{"compound": "OsRe4C", "space_group": "R-3m", "method": "r²SCAN", "shear modulus G [GPa]": 185, "Young's modulus (Y) [GPa]": 481}
{"compound": "WTaC2", "space_group": "R-3m", "method": "r²SCAN", "shear modulus G [GPa]": 215.4, "Young's modulus (Y) [GPa]": 539}
{"compound": "InLu3C", "space_group": "Cmcm", "method": "r²SCAN", "shear modulus G [GPa]": 57.3, "Young's modulus (Y) [GPa]": 139}
{"compound": "Bi14Mo5O36", "space_group": "C2", "method": "r2SCAN+rVV10", "shear modulus G [GPa]": 37, "Young's modulus (Y) [GPa]": 95}
{"compound": "CrGe2", "space_group": "I4/mcm", "method": "r²SCAN", "shear modulus G [GPa]": 75, "Young's modulus (Y) [GPa]": 165}
{"compound": "TiO2", "space_group": "Pn-3m", "observed": "TiO2 (phase not stated): shear modulus = 110 GPa (typical, dense ceramic), Young's modulus = 280 GPa (typical, dense ceramic)", "method": "r²SCAN", "shear modulus G [GPa]": 41, "Young's modulus (Y) [GPa]": 114}
{"compound": "PtCo2B", "space_group": "Cmcm", "method": "r²SCAN", "shear modulus G [GPa]": 68, "Young's modulus (Y) [GPa]": 186}
{"compound": "PdNi4Co4", "space_group": "Cmcm", "method": "r²SCAN", "shear modulus G [GPa]": 83, "Young's modulus (Y) [GPa]": 220}